First-principles data

rev-vdW-DF2 predicts that vanadium ditelluride (VTe2) (space group P6_3mc, No. 186) (+0.75% biaxial strain in the (0001) plane) has a calculated band gap of 0.00 eV.
HISS+SOC gives Pt6GaGe (space group I-42m) (+1.6% biaxial strain in the (001) plane) a calculated band gap of 0.00 eV.
PBEsol predicts that Ni2Cu2Al3 (space group I4mm) has a calculated band gap of 0.00 eV.
HSE06 gives CsInSnF6 (space group P312, No. 149) a calculated band gap of 4.71 eV.
LDA predicts that TiSn3S6Se2 (space group R-3m) has a calculated band gap of 0.19 eV.
PBEsol gives LaAs (space group Pm-3m) a calculated band gap of 0.00 eV.
HSE06 predicts that Pb3Zn2Se2Te3 (space group R3m, No. 160) has a calculated band gap of 0.65 eV.
PBEsol gives In2B2N3P (space group Imm2, No. 44) (on the lattice of In2B2N3As) a calculated band gap of 0.00 eV.
HSE06+D3 gives Ca2PbCl6 (space group P-31m, No. 162) (-0.75% biaxial strain in the (0001) plane) a calculated band gap of 5.12 eV.
PBEsol+DMFT predicts that SrMn3O4 (space group Cmmm, No. 65) has a calculated band gap of 0.94 eV.
HSE06 predicts that TaPd6Bi (space group P4/mmm, No. 123) has a calculated band gap of 0.00 eV.
PBEsol predicts that Pt2Cu2Ga (space group R-3m, No. 166) has a calculated band gap of 0.00 eV.
As measured, unstrained Nb3In (Pm-3n) has a band gap of 0 eV (a metal, no gap). r2SCAN gives beta-W-type Nb3In (+2% biaxial strain in the (001) plane) a calculated band gap of 0.00 eV.
SOGGA gives Y2CoNi4Si3 (space group P-4m2, No. 115) (-1% uniaxial strain along [100]) a calculated band gap of 0.00 eV.
r2SCAN gives ZrTiVS6 (space group Cm, No. 8) (on the lattice of ZrTiVSe6) a calculated band gap of 0.31 eV.
HSE06 predicts that Na2AlF5 (space group Immm) has a calculated band gap of 8.70 eV.